Simulation summary

Calculations on an In atom (bonded to 6 O; to 5 O without the defect; 2.20 Å from the defect) at an O vacancy (charge +2; the missing O was bonded to 4 In; nearest metals In at 2.1 Å, In at 2.2 Å, In at 2.5 Å, In at 2.7 Å and In at 3.0 Å) in amorphous 10:1:1 indium-gallium-zinc oxide with LAK on r2SCAN geometries (remark: such values missed their lab check, which had only other elements; a learned potential made the glass; includes a lasting rearrangement of the glass) yield a quadrupole coupling C_Q of ¹¹⁵In of -157 MHz.

Calculations on an N atom (in C4H12HfN2; bonded to 2 C and Hf) of the adsorbed product of the step O-H* + O-Hf(NMe2)3* → (O)2Hf(NMe2)2* + HNMe2 (earlier: Hf(NMe2)4 binds at O-H and loses NMe2 as HNMe2) on a-HfO$_{2}$ with OH coverage of 6.7 nm⁻² (coverage 0.84 per nm²) with PBEsol ΔSCF on r2SCAN+rVV10 geometries (remark: its lab check passed, but had no case like this; one small patch, and a learned potential made the glass; the product may have lower forms) yield a core-level N 1s binding energy (from the vacuum level of the adsorbate-free surface, calibrated to one measured line) of 402.21 eV.

Calculations on the ($\mathrm{La_{Hf}}$ + $\mathrm{F_{O}}$) complex in hafnon (HfSiO$_{4}$) (charge -1, spin 1/2, about Cs symmetry, nucleus: Si with 4 O at 1.64 to 1.68 Å, 2.87 Å from the atom with the most spin) with DD-PBE0 on HSE06 geometries (remark: this charge is never the stable one; the isotropic part lacks core polarization) yield an isotropic ²⁹Si hyperfine coupling a of -30.6 MHz and an axial ²⁹Si hyperfine coupling b (A∥ = a + 2b) of -8.86 MHz.

With r2SCAN+rVV10, we obtain for O3 adsorbed on GaN(10-10), with one NH2 on each top Ga and one H on each top N (coverage 1.01 per nm², intact) (remark: at best metastable, as a reacted form is lower in r2SCAN+rVV10) a shortest hydrogen bond (N-H···O, from the surface's H to the acceptor) of 2.10 Å and a largest change in O-O bond length on adsorption of 0.037 Å.